Calculated properties

Ca4MgSe5 (#166) by HSE => electron band mass 0.41 m_0
Al2O4Sr (#227) by mTASK => electron band mass 0.39 m_0
I5In4K (#87) by r²SCAN+rVV10 => electron band mass 0.34 m_0
Cs3H4KS4 (#160) by GGA-PBEsol => electron band mass 0.38 m_0
MgPb4Te3SSe (Cm) by GGA-PBEsol => electron band mass 0.19 m_0
KLaO6Zr2 (#123) by mBEEF (remark: doubtful) => electron band mass 1.12 m_0
BrHIY (#186) by LDA => electron band mass 0.80 m_0
Cd3MgS2SeTe (#8) by LDA => electron band mass 0.10 m_0
Al2As4Ca2Sr (#12) by WC => electron band mass 0.32 m_0
GaLuSSe2TeZn (#1) by HISS => electron band mass 0.44 m_0
Ga4Al2BP7 (R3m) by HSE => electron band mass 0.24 m_0
Cd4MgSe5 (#82) by r²SCAN => electron band mass 0.13 m_0
AlF6Rh (#148) by SCAN+rVV10 => electron band mass 4.48 m_0
P2SSeTe2 (#2) by EV93 (remark: doubtful) => electron band mass 0.41 m_0
Ag2CsKTe2 (#164) by LDA => electron band mass 0.05 m_0
AuClRb2 (#63) by TM (remark: doubtful: the gap is so narrow that the bands may be inverted) => electron band mass 0.55 m_0